Within optB88-vdW, Pb5S2Se3 (R-3m) (remark: doubtful: it includes the strain energy of another functional's geometry) is found to have a formation energy from the elements of -0.64 eV/atom.
Within PBEsol, NiZrO3 (nickel zirconium oxide) (R-3, No. 148) is found to have a formation energy from the elements of -2.22 eV/atom.
intermetallic SrCa3Rh6Zn2 (R3m, No. 160) was studied in rev-vdW-DF2 (remark: doubtful: it includes the strain energy of another functional's geometry), where its formation energy from the elements equals -0.45 eV/atom.
Within r2SCAN, intermetallic PtCuGa4 (P4/mmm, No. 123) is found to have a formation energy from the elements of -0.37 eV/atom.
Within PBEsol, FrLiHgS2 (francium lithium mercury sulfide) (I-4m2, No. 119) is found to have a formation energy from the elements of -0.92 eV/atom.
Within revTPSS, Cs2KInCl4 (cesium potassium indium chloride) (P2/m, No. 10) (remark: doubtful: it includes the strain energy of another functional's geometry) is found to have a formation energy from the elements of -1.68 eV/atom.
Mg2CuZnO4 (magnesium copper zinc oxide) (Pmm2, No. 25) was studied in r²SCAN+rVV10, where its formation energy from the elements equals -1.96 eV/atom.
NbNiSi (niobium nickel silicide) (P-62m, No. 189) was studied in r2SCAN, where its formation energy from the elements equals -0.67 eV/atom.
Within SevenNet-l3i5 (machine-learned potential), Zr6MnIn2 (P-62m) is found to have a formation energy from the elements of -0.21 eV/atom.
HfNi2Si2 (I4/mmm) was studied in vdW-DF2, where its formation energy from the elements equals -0.49 eV/atom.
Within PET-MAD-S 1.6 (machine-learned potential), CGe2Si5 (I-42m) is found to have a formation energy from the elements of 0.12 eV/atom.
Within optB88-vdW, intermetallic ScTa2Ru3 (P4/mmm, No. 123) (remark: doubtful: it includes the strain energy of another functional's geometry) is found to have a formation energy from the elements of -0.55 eV/atom.
Within r2SCAN, La3O4Br (P4/mmm) is found to have a formation energy from the elements of -3.54 eV/atom.
ZrAuBr6 (zirconium gold bromide) (P-1, No. 2) was studied in MS-B86bl (remark: doubtful: it includes the strain energy of another functional's geometry), where its formation energy from the elements equals -0.76 eV/atom.
Within RPA@r²SCAN, HfV3C4 (hafnium vanadium carbide) (Pm-3m, No. 221) (remark: doubtful: it includes the strain energy of another functional's geometry) is found to have a formation energy from the elements of -0.48 eV/atom.
Within N12, Al4N2PSb (Cm) (remark: doubtful: it includes the strain energy of another functional's geometry) is found to have a formation energy from the elements of -0.30 eV/atom.